First-principles data

1. elementary step Si3H8* → SiH3SiH2* + SiH3* over the Si termination of CoSi2(111) in the presence of preadsorbed cobalt (5.4 atoms/nm²), 1.12 nm² of surface per periodic cell: rev-vdW-DF2 (remark: not checked against measurements; a pose with a barely broken bond is lower; an adsorbed state may be short-lived; it may split as it lands) reaction energy E_rxn, non-interacting separate adsorbates -2.48 eV
2. silicon, substitutional I impurity, q = +2, 1 unpaired spin, defect density 1e20 cm⁻³, RTA at 300 K without phonon-carrier scattering: HSE06 (partly with r²SCAN force constants) + T-matrix and Boltzmann transport (remark: the same calculation in r2SCAN missed its lab check on dopants that give free carriers; leaves out scattering by the defect's spin or reorientation; from a small supercell, whose images affect the defect strongly) frequency at which the cumulative κL reaches 50% of its total 1.4 THz, phonon mean free path at 50% cumulative thermal conductivity 760 nm
3. reaction of S(O)2(OH)(OOH) with SiH(OH)2(GeH3) in water to give H2SO4 and SiH(OH)2(OGeH3), un-ionized molecules at 1 M in pure water, without explicit solvation: LC-ωPBE-D3(BJ)/SMD//B3LYP-D4 (remark: checked against only a few measurements) change in Gibbs energy on reaction at 25 °C -493.1 kJ/mol
4. pristine aluminum (111) substrate, C atom (bonded to 3 H and C; one of 2 alike) of intact adsorbed AlMe2(OiPr), adsorption density 0.91 nm⁻²: r²SCAN ΔSCF on r²SCAN+rVV10 geometries (remark: not checked against measurements) initial-state part of the C 1s shift (relative to C bonded to 3 H and C in gaseous AlMe2(OiPr), after adding the adsorbate-free surface's work function) 0.79 eV
5. anatase-phase TiO2(001) slab, bare at the start, after O → 2 Br replacement at 7.0 O sites per nm², removal of one surface atom as TiBr4(g), simulation cell with a 1.28 nm² cross-section parallel to the surface: rev-vdW-DF2//r²SCAN+rVV10 (remark: not checked against measurements; a rebuilt layer, which a real surface needn't reach; an upper bound; the starting surface has a lower form) E_rem, lowest value among the sites found, any ligands sourced from the surface -0.16 eV
6. ordered Ga0.25Al0.75P in P-43m, F-for-P substitution, ordered alloy: G0W0@r²SCAN + r²SCAN relaxation energies (remark: not converged with the cell's size; not checked against measurements) transition level ε(2+/0) measured from the VBM 1.21 eV
7. vitreous La2O3, reaction La-O + H2 → La-H + H-O of one molecule with one La-O bond, scission of a representative 2.41 Å bond, with 7 O around the attacked lanthanum and 3 La around the leaving oxygen, whose other bonds lie 104° and 122° from it: r²SCAN on r²SCAN+rVV10 geometries (remark: barely checked against measurements; a learned potential made the glass; other bonds change too; probably about 0.2 eV too low, to judge by coupled cluster on molecules; the search is unsure in glasses with a metal; the attacked bond doesn't fully break; includes a lasting rearrangement of the glass; the product is barely a minimum) ETS (vs. free gas + empty glass) 1.07 eV
8. W substituting for Si near the interface of SiO2 on Si3N4, a-SiO2 side, 1.2 Å from interface 2, local coordination 1 N + 3 O: TASK (remark: one site in one model; one charge is only metastable; the same calculation in HSE06 missed its lab check) Fermi level above the amorphous Si3N4 VBM at which charge states +2 and +1 have equal formation energy -0.81 eV